Simulation summary

At the PET-OMat-S (machine-learned potential) level, orthorhombic titanium monosilicide (Cmmm, orthorhombic) (P = 2.5 GPa) shows a lowest Γ-point phonon frequency excluding acoustic modes (imaginary reported as negative) of 159.3 cm^-1. According to PBEsol, ZrSi (Cmmm) has a lowest Γ-point phonon frequency excluding acoustic modes (imaginary reported as negative) of 111.1 cm^-1. At the PET-OMAD-S (machine-learned potential) level, Cd6ZnSeTe6 (Cm) shows a lowest Γ-point phonon frequency excluding acoustic modes (imaginary reported as negative) of 30.67 cm^-1. At the revPBE+D3(BJ) level, anti-CdCl2-type Cs2O (R-3m) (-2.25% biaxial strain in the (0001) plane, other dimensions held) shows a lowest Γ-point phonon frequency excluding acoustic modes (imaginary reported as negative) of 52.58 cm^-1. At the PBE level, trigonal ordered Sn0.5Ge0.25Si0.25 (P3m1, trigonal) (P = 4.5 GPa) shows a lowest Γ-point phonon frequency excluding acoustic modes (imaginary reported as negative) of 33.81 cm^-1. At the PBEsol level, tetragonal NiCoAl2 (P4/mmm, tetragonal) shows a lowest Γ-point phonon frequency excluding acoustic modes (imaginary reported as negative) of 186.6 cm^-1. According to PBEsol, Pb2HfZrO6 (P4/mmm) has a lowest Γ-point phonon frequency excluding acoustic modes (imaginary reported as negative) of -123.8 cm^-1 and a direction-averaged optical dielectric constant of 6.835. According to MACE-MPA-0 (machine-learned potential), monoclinic PtPd3GeSi3 (Pm, monoclinic) has a lowest Γ-point phonon frequency excluding acoustic modes (imaginary reported as negative) of 62.86 cm^-1. At the PBE level, B1 rubidium bromide ((110) in-plane biaxial strain of +3%, no out-of-plane cell relaxation) shows a lowest Γ-point phonon frequency excluding acoustic modes (imaginary reported as negative) of 58.65 cm^-1, a direction-averaged optical dielectric constant of 2.391 and a directionally averaged long-wavelength refractive index of 1.546. Experimentally, unstrained RbBr (NaCl structure, Fm-3m) has a refractive index of 1.5528 (at 589 nm, 298 K). Experimentally, unstrained RbBr (rock-salt, Fm-3m) has an electronic permittivity of 2.33 (square of optical refractive index). According to MACE-MPA-0 (machine-learned potential), monoclinic NbSbO5 (Cc, monoclinic) has a lowest Γ-point phonon frequency excluding acoustic modes (imaginary reported as negative) of 105.8 cm^-1. According to PBE, LiH2OCl (Cmcm) (+1.5% biaxial strain in the (100) plane, other dimensions held) has a lowest Γ-point phonon frequency excluding acoustic modes (imaginary reported as negative) of 83.20 cm^-1. According to SevenNet-l3i5 (machine-learned potential), rhombohedral ordered GeS1.5Te0.5 (R-3m, rhombohedral) has a lowest Γ-point phonon frequency excluding acoustic modes (imaginary reported as negative) of 46.10 cm^-1. According to PBEsol, Al2CO (P-6m2) (at 3 GPa) has a lowest Γ-point phonon frequency excluding acoustic modes (imaginary reported as negative) of 304.3 cm^-1, a direction-averaged optical dielectric constant of 5.249 and a directionally averaged long-wavelength refractive index of 2.291. Experiment gives Al2CO (hexagonal, P63mc) at ambient pressure a refractive index of 2.16 (at 589 nm, along c). At the PBEsol level, zinc-blende Si0.5Ge0.5 (F-43m, cubic) ((110) in-plane biaxial strain of +3.6%, no out-of-plane cell relaxation) shows a lowest Γ-point phonon frequency excluding acoustic modes (imaginary reported as negative) of 370.4 cm^-1. At the SevenNet-0 (machine-learned potential) level, rhombohedral Ag2MnV3O8 (R3m, rhombohedral) (remark: not the ground state) shows a lowest Γ-point phonon frequency excluding acoustic modes (imaginary reported as negative) of -179.2 cm^-1. According to GFN1-xTB (tight binding), 2H-WSe2 (P63/mmc) (-2.4% uniaxial strain along [0001]) has a lowest Γ-point phonon frequency excluding acoustic modes (imaginary reported as negative) of 28.15 cm^-1.